LaRuSn in C2/m by BLYP (remark: doubtful: it includes the strain energy of another functional's geometry) → formation enthalpy -0.45 eV per atom
ZrIr$_{2}$In in I4/mmm by vdW-DF-C09 (remark: doubtful: it includes the strain energy of another functional's geometry) → formation enthalpy -0.62 eV per atom
FrSnAs in P6$_{3}$mc by GGA-PBEsol → formation enthalpy -0.34 eV per atom
BaSrMg$_{4}$Ti$_{4}$O$_{14}$ in Cm by optPBE-vdW (remark: doubtful: it includes the strain energy of another functional's geometry) → formation enthalpy -3.15 eV per atom